DFT results

formula, space group, system, functional, surface energy [J/m2]
ordered Sr₀.₅Ca₀.₅O, "P4/mmm, #123", "(1 1 0) surface, slab thickness = 22.3 Å", PET-MAD-S 1.6 (machine-learned potential), 0.61